Simulation summary

DFT-PBEsol predicts that Be<sub>3</sub>Co<sub>3</sub>SiB<sub>2</sub> in P-62m, hexagonal has a bulk elastic modulus of 222 GPa.

r2SCAN+rVV10 predicts that Be<sub>2</sub>TeSe in P-4m2, tetragonal has a bulk elastic modulus of 69 GPa.

DFT (r2SCAN) gives SrSbO<sub>2</sub>Br in Cmcm, orthorhombic a bulk elastic modulus of 47 GPa.

DFT (r2SCAN) predicts that Zr3Be2Ge2 in Immm has a bulk elastic modulus of 136 GPa.